DFT results

Formula, System, Method, Remark, Result
interstitial H near the orthorhombic Hf0.5Zr0.5O2(100)/amorphous Al2O3 interface, "site in a-Al2O3 at 2.5 Å from interface no. 2, bound to 1 O in the +1 state and to 2 Al in the -1 state", DFT-HSE06, one site in one model, "net spin moment of the cell at charge 0 1 μB; length of the shortest bond formed by the H atom, with Al, charge state 0 1.869 Å; intrinsic atomic orbital charge, H atom, q = 0 0.04 e; maximum on-site spin moment from Hirshfeld partitioning, on H, charge state 0 0.39 μB"
interstitial H near the Si(001)/Si4O5N2 interface, "Δz = 5.5 Å into Si from interface 1, 2 Si bonded in the +1 state, 1 Si in the -1 state", DFT-HSE06, one site in one model, "net spin moment of the cell at charge +1 0.00 μB; length of the shortest bond formed by the H atom, with Si, charge state +1 1.608 Å; intrinsic atomic orbital charge, H atom, q = +1 -0.12 e"
Ru substituting for W adjacent to V_Se in free-standing monolayer 2H-WSe2, -, DFT-HSE06, "such sites, shapes and spins missed their lab check", "net spin polarization N_↑ − N_↓ in the +1 charge state 1 μB; distance from Ru to the nearest Se atom, charge state q = +1 2.44 Å; QB(Ru) at q = +1 0.14 e; net spin polarization N_↑ − N_↓ in the 0 charge state 0.0 μB; distance from Ru to the nearest Se atom, charge state q = 0 2.43 Å; QB(Ru) at q = 0 0.17 e"
O vacancy with 2 added F atoms near the amorphous Al2O3/amorphous InGaZnO4 interface, 0.6 angstroms inside the Al2O3 (amorphous) from interface 1, DFT-HSE06, one site in one model, net spin moment of the cell at charge 0 0.00 μB
Si vacancy near the interface of SiO2 on Si(001) under 1.5% biaxial tension, "7.6 Å on the Si side of interface 1, site bonded to 4 Si atoms", DFT-HSE06, one site in one model, "net spin moment of the cell at charge +1 1 μB; d_min(Si–Si) across the vacancy, q = +1 2.98 Å; maximum on-site spin moment from Hirshfeld partitioning, on Si, charge state +1 0.46 μB"
O vacancy with 2 added H atoms near the amorphous HfO2/amorphous In2O3 interface, 6.5 angstroms inside the In2O3 (amorphous) from interface 1, DFT-HSE06, one site in one model; the passivant doesn't stay bonded at the defect, net spin moment of the cell at charge +4 0.00 μB
regular C-C bond with added 2 H near the interface of SiO2 on the polar faces of 4H-SiC (model 4), "1.1 Å inside 4H-SiC from interface 1, SiO2/4H-SiC on the (0001) Si face", DFT-HSE06, one site in one model, "net spin moment of the cell at charge +1 1 μB; maximum on-site spin moment from Hirshfeld partitioning, on C, charge state +1 0.47 μB"
Si dangling bond (backed by two Ge and one O) with added Br near the interface of HfO2/SiO2 on Si0.75Ge0.25(001) strained to Si, "d = 0.4 Å from interface 4 into Si0.75Ge0.25, lower Si0.75Ge0.25(001)/SiO2 interface", DFT-HSE06, one site in one model, "net spin moment of the cell at charge 0 0.00 μB; length of the shortest bond formed by the Br atom, with Si, charge state 0 2.227 Å; intrinsic atomic orbital charge, Br atom, q = 0 -0.21 e"
substitutional CN on the Se site in a freestanding 2H-MoSe2 monolayer, -, DFT-HSE06, "such sites, shapes and spins missed their lab check", net spin polarization N_↑ − N_↓ in the +1 charge state 0.0 μB; net spin polarization N_↑ − N_↓ in the 0 charge state 1 μB; net spin polarization N_↑ − N_↓ in the -1 charge state 2 μB
an O vacancy near the interface of Al2O3 on GaN(0001), "1.1 Å into the amorphous Al2O3 from interface 1, the Ga face, (0001), of GaN against Al2O3, at a site bonded to 2 Al + 1 Ga", DFT-HSE06, one site in one model, "net spin moment of the cell at charge 0 0.00 μB; minimum cross-vacancy Al-Ga distance, q = 0 2.98 Å"
a Si vacancy near the interface of pseudomorphic Si0.75Ge0.25 on Si(001), "0.7 Å into the Si0.75Ge0.25 from interface 1, at a site bonded to 1 Ge + 3 Si", DFT-HSE06, one site in one model, "net spin moment of the cell at charge -1 1 μB; d_min(Si–Si) across the vacancy, q = -1 2.76 Å; maximum on-site spin moment from Hirshfeld partitioning, on Si, charge state -1 0.30 μB"
O vacancy with added NH near the interface of amorphous Al2O3 on bixbyite In2O3(001), 0.1 angstroms inside the Al2O3 (amorphous) from interface 1, DFT-HSE06, one site in one model, "net spin moment of the cell at charge +1 1 μB; maximum on-site spin moment from Hirshfeld partitioning, on O, charge state +1 0.79 μB"